First-principles data

Ba3Pb5 in Cmcm, As substituting for Pb (11-fold site), 1 in 20 by hybrid DFT (HSE06) → DOS within ~0.4 eV of EF 0.383 states/eV per atom
B20 TcSi, neutral Tc vacancy, cell size N_atoms = 32 by DFT (r2SCAN) → mean outward displacement of first-shell atoms from the defect site -0.058 Å, largest displacement magnitude among host-lattice atoms 0.246 Å
InGeS3 in P-31m, 2D sheet, number of layers: 1 by HSE06+D3 → electron affinity 4.13 eV
HgCuF5 in P-1, neutral F vacancy (next to 2 Cu), 28-atom supercell, elemental reference states by DFT (r2SCAN) (remark: doubtful: it includes the strain energy of another functional's geometry) → formation energy E_f 2.16 eV
ZnCoMn2 in P4mm, (110) slab, 8.0 Å thick layer by DFT-PBEsol (remark: doubtful) → DOS within ~0.2 eV of EF 1.019 states/eV per atom, spin polarisation in the vicinity of the Fermi level 2.01 %, largest atomic spin magnetic moment 3.457 μ_B
In2RhBa, (001) surface slab, thickness ~8 Å, Al replacing the outermost In atoms by SCAN+rVV10 → work function Φ 3.73 eV
CuIrMo6 in Pm-3, neutral Ir vacancy, cell size N_atoms = 32 by DFT (r2SCAN) → DOS within ~0.4 eV of EF 0.896 states/eV per atom
Fe6ZrP4 in P-6m2, neutral Fe vacancy (12-fold site), 33-atom supercell, elemental reference states by MACE-MPA-0 (machine-learned potential) → formation energy E_f 1.10 eV
Rh2LaP2 in P4/nmm, (100) slab, 12.5 Å thick layer by hybrid DFT (HSE06) → work function Φ 3.93 eV
Ni2Ru4ScHf5 in I4/mmm by DFT (r2SCAN) → V/N 16.4 Å³ per atom
NiMoB2 in P21/m, (010) slab, 7.6 Å thick layer by DFT (r2SCAN) → mean NN distance 1.950 Å, separation of the film's two opposite outermost atomic planes 6.226 Å, shortest interatomic contact 1.693 Å
AlGaPt2Zr2 in P-6m2, neutral Al vacancy, cell size N_atoms = 36 by hybrid DFT (HSE06) → DOS within ~0.4 eV of EF 0.546 states/eV per atom
boron carbide (B13C2), N substitutional on B (next to 6 B), N doping level: 1.92% by TM → DOS within ~0.4 eV of EF 0.155 states/eV per atom
Ca4PBr5 in C2/m by DFT-PBEsol (remark: without LO-TO splitting) → maximum zone-center phonon frequency (no LO-TO splitting) 280 1/cm
SnPdBa in P213, (110) slab, 10.0 Å thick layer by r2SCAN+SOC (remark: doubtful: it includes the strain energy of another functional's geometry) → surface formation energy 0.71 J/m²
Ag3Mg, (0001) surface slab, thickness ~7 Å, Cd replacing the outermost Ag atoms by BLYP → DOS within ~0.2 eV of EF 0.359 states/eV per atom